Simulation summary

HfZrO4 in Pc, N on O's site next to Y on Zr's site, polar orthorhombic phase, Hf and Zr in alternate (001) planes, charge +3, spin 1/2, on the O site with 1 Hf and 2 Zr at a mean 2.11 Å, about C1 symmetry, nucleus: Hf with 6 O at 1.98 to 2.24 Å and 1 N at 2.25 Å, 2.25 Å from the atom with the most spin by HSE06 => net unpaired spin inside the atomic Voronoi polyhedron 0.015 electrons, p-projected spin magnetization within the atom's PAW sphere 0.002 electrons, d-projected spin magnetization within the atom's PAW sphere 0.010 electrons
B1 magnesium oxide, V_{O}–Ti_{Mg}, charge +1, spin 1/2, about C2v symmetry, nucleus: O with 5 Mg at 2.11 to 2.12 Å and 1 Ti at 2.13 Å, 2.13 Å from the atom with the most spin by r2SCAN on HSE06 geometries => net unpaired spin inside the atomic Voronoi polyhedron 0.026 electrons